First-principles data

Calculations on C<sub>12</sub>H<sub>24</sub>INaO<sub>6</sub> (R-3) with r²SCAN+rVV10 yield a Pugh's ratio B/G of 1.80, a longitudinal elastic wave velocity (v<sub>l</sub>) of 4.03 km/s, a transverse elastic wave velocity v<sub>t</sub> of 2.28 km/s, an average sound velocity of 2.54 km/s, a Debye temp. of 362 K and a minimum lattice thermal conductivity κ<sub>min</sub> of 1.1 W m-1 K-1.
With r2SCAN, we obtain for Zr<sub>2</sub>Pd<sub>9</sub>Bi (P4/mmm) (remark: metallic, and in good metals electrons carry most of the heat) a Pugh's ratio B/G of 2.59, a longitudinal elastic wave velocity (v<sub>l</sub>) of 4.68 km/s, a transverse elastic wave velocity v<sub>t</sub> of 2.37 km/s, an average sound velocity of 2.65 km/s, a Debye temp. of 311 K and a minimum lattice thermal conductivity κ<sub>min</sub> of 0.81 W m-1 K-1.
Calculations on Pd2RhSn (P4/mmm) with r2SCAN (remark: metallic, and in good metals electrons carry most of the heat) yield a Pugh's ratio B/G of 3.28, a longitudinal elastic wave velocity (v<sub>l</sub>) of 4.75 km/s, a transverse elastic wave velocity v<sub>t</sub> of 2.21 km/s, an average sound velocity of 2.49 km/s, a Debye temp. of 296 K and a minimum lattice thermal conductivity κ<sub>min</sub> of 0.81 W m-1 K-1.
Calculations on Pd<sub>2</sub>Zn<sub>3</sub>Si (Fd-3m) with r2SCAN (remark: metallic, and in good metals electrons carry most of the heat) yield a Pugh's ratio B/G of 2.95, a longitudinal elastic wave velocity (v<sub>l</sub>) of 4.92 km/s, a transverse elastic wave velocity v<sub>t</sub> of 2.38 km/s, an average sound velocity of 2.68 km/s, a Debye temp. of 326 K and a minimum lattice thermal conductivity κ<sub>min</sub> of 0.90 W m-1 K-1.
With r2SCAN, we obtain for ScAuAl4Ge2 (R-3m) (remark: metallic, and in good metals electrons carry most of the heat) a Pugh's ratio B/G of 1.76, a longitudinal elastic wave velocity (v<sub>l</sub>) of 5.47 km/s, a transverse elastic wave velocity v<sub>t</sub> of 3.11 km/s, an average sound velocity of 3.46 km/s, a Debye temp. of 387 K and a minimum lattice thermal conductivity κ<sub>min</sub> of 0.92 W m-1 K-1.
With r2SCAN, we obtain for Ca<sub>2</sub>RuPtSn<sub>4</sub> (Amm2) (remark: metallic, and in good metals electrons carry most of the heat) a Pugh's ratio B/G of 1.98, a longitudinal elastic wave velocity (v<sub>l</sub>) of 4.08 km/s, a transverse elastic wave velocity v<sub>t</sub> of 2.24 km/s, an average sound velocity of 2.50 km/s, a Debye temp. of 263 K and a minimum lattice thermal conductivity κ<sub>min</sub> of 0.60 W m-1 K-1.
With r²SCAN+rVV10, we obtain for BaAg2GeTe3S (P1) a Pugh's ratio B/G of 2.55, a longitudinal elastic wave velocity (v<sub>l</sub>) of 2.78 km/s, a transverse elastic wave velocity v<sub>t</sub> of 1.41 km/s, an average sound velocity of 1.58 km/s, a Debye temp. of 152 K and a minimum lattice thermal conductivity κ<sub>min</sub> of 0.32 W m-1 K-1.
Calculations on double perovskite Ba<sub>2</sub>ScTaO<sub>6</sub> with r2SCAN yield a Pugh's ratio B/G of 1.58, a longitudinal elastic wave velocity (v<sub>l</sub>) of 6.51 km/s, a transverse elastic wave velocity v<sub>t</sub> of 3.81 km/s, an average sound velocity of 4.22 km/s, a Debye temp. of 522 K and a minimum lattice thermal conductivity κ<sub>min</sub> of 1.4 W m-1 K-1.
Calculations on CuSn(PO<sub>4</sub>)<sub>2</sub> (P2<sub>1</sub>/m) with r2SCAN yield a Pugh's ratio B/G of 0.96, a longitudinal elastic wave velocity (v<sub>l</sub>) of 4.54 km/s, a transverse elastic wave velocity v<sub>t</sub> of 3.00 km/s, an average sound velocity of 3.28 km/s, a Debye temp. of 426 K and a minimum lattice thermal conductivity κ<sub>min</sub> of 1.1 W m-1 K-1.
With r2SCAN, we obtain for MnFeAs (P-62m) (remark: metallic, and in good metals electrons carry most of the heat) a Pugh's ratio B/G of 1.77, a longitudinal elastic wave velocity (v<sub>l</sub>) of 4.51 km/s, a transverse elastic wave velocity v<sub>t</sub> of 2.56 km/s, an average sound velocity of 2.85 km/s, a Debye temp. of 351 K and a minimum lattice thermal conductivity κ<sub>min</sub> of 0.92 W m-1 K-1.
Calculations on Na<sub>2</sub>VOF<sub>4</sub> (C2/c) with r²SCAN+U yield a Pugh's ratio B/G of 2.37, a longitudinal elastic wave velocity (v<sub>l</sub>) of 4.83 km/s, a transverse elastic wave velocity v<sub>t</sub> of 2.51 km/s, an average sound velocity of 2.81 km/s, a Debye temp. of 356 K and a minimum lattice thermal conductivity κ<sub>min</sub> of 1.0 W m-1 K-1.
Calculations on Sc<sub>2</sub>ZrNiAg<sub>2</sub>Al<sub>3</sub> (Amm2) with r2SCAN (remark: metallic, and in good metals electrons carry most of the heat) yield a Pugh's ratio B/G of 2.21, a longitudinal elastic wave velocity (v<sub>l</sub>) of 5.60 km/s, a transverse elastic wave velocity v<sub>t</sub> of 2.98 km/s, an average sound velocity of 3.33 km/s, a Debye temp. of 379 K and a minimum lattice thermal conductivity κ<sub>min</sub> of 0.94 W m-1 K-1.
With r2SCAN, we obtain for Hf3Ru4In (R-3m) (remark: metallic, and in good metals electrons carry most of the heat) a Pugh's ratio B/G of 2.10, a longitudinal elastic wave velocity (v<sub>l</sub>) of 5.05 km/s, a transverse elastic wave velocity v<sub>t</sub> of 2.72 km/s, an average sound velocity of 3.04 km/s, a Debye temp. of 354 K and a minimum lattice thermal conductivity κ<sub>min</sub> of 0.90 W m-1 K-1.
With r²SCAN+rVV10, we obtain for Cs<sub>5</sub>Nb<sub>2</sub>S<sub>4</sub>Cl<sub>9</sub> (Immm) a Pugh's ratio B/G of 2.13, a longitudinal elastic wave velocity (v<sub>l</sub>) of 2.91 km/s, a transverse elastic wave velocity v<sub>t</sub> of 1.56 km/s, an average sound velocity of 1.74 km/s, a Debye temp. of 167 K and a minimum lattice thermal conductivity κ<sub>min</sub> of 0.35 W m-1 K-1.
With r2SCAN, we obtain for SrFeSn3 (I4mm) (remark: metallic, and in good metals electrons carry most of the heat) a Pugh's ratio B/G of 2.64, a longitudinal elastic wave velocity (v<sub>l</sub>) of 3.41 km/s, a transverse elastic wave velocity v<sub>t</sub> of 1.71 km/s, an average sound velocity of 1.92 km/s, a Debye temp. of 193 K and a minimum lattice thermal conductivity κ<sub>min</sub> of 0.43 W m-1 K-1.
Calculations on Mg2RhGeSi (C2/m) with r2SCAN (remark: metallic, and in good metals electrons carry most of the heat) yield a Pugh's ratio B/G of 2.11, a longitudinal elastic wave velocity (v<sub>l</sub>) of 5.66 km/s, a transverse elastic wave velocity v<sub>t</sub> of 3.05 km/s, an average sound velocity of 3.40 km/s, a Debye temp. of 394 K and a minimum lattice thermal conductivity κ<sub>min</sub> of 0.99 W m-1 K-1.